Simulation summary

| crystal | space group | case | method | computed band gap [eV] | measured |
|---|---|---|---|---|---|
| Pb2SSe | - | sheet | WC+SOC | 0.97 | - |
| BeCd3Se2Te2 | P3m1 | - | PBE0@PBE | 1.79 | - |
| Sr2NiMoSe6 | Fm-3m, no. 225 | - | LDA | 0.00 | - |
| LiNbO3-type zinc metastannate | R3c, no. 161 | - | B3LYP | 3.34 | band gap = 3.4 eV |
| Y2Ga2AlInN6 | P1, no. 1 | P1 ordering, 43% unlike pairs | HSE06+D3(BJ)-ATM | 3.23 | - |
| Nb2CIn MAX phase | - | - | LDA | 0.00 | band gap = 0 eV (a metal, no gap) |
| beta-tin nitride | - | [0001] axis strained uniaxially by -1.5% | r2SCAN | 0.56 | unstrained Sn3N4 (γ, spinel, Fd-3m): band gap = 1.55 eV |
| RbAu4Ga6 | P-6m2, no. 187 | - | r2SCAN | 0.00 | - |
| Hf2ZrS2Se4 | Cm | at 2 GPa | PBE0@PBE | 1.80 | - |
| SnPtTe4 | P2/m | -1% biaxial strain in the (010) plane | rev-vdW-DF2 | 0.00 | - |
| Zr3P2S3 | P-62m, no. 189 | - | LAK | 0.00 | - |
| B2NP | C2/m | at 0.5 GPa | LDA | 0.17 | - |